Computed values

Formula & Symmetry & Method & Result \\
\hline
Sc$_{8}$N$_{5}$ & R$\bar{3}$m, No. 166 & DFT (r2SCAN) & length of lattice vector a 3.213 Å; lattice constant c 63.50 Å \\
Zn$_{2}$Cd$_{2}$MgSe$_{5}$ & R3m, No. 160 & optPBE-vdW & directional harmonic mean hole mass ⟨1/m$_{h}$*⟩⁻¹ 0.288 m₀ \\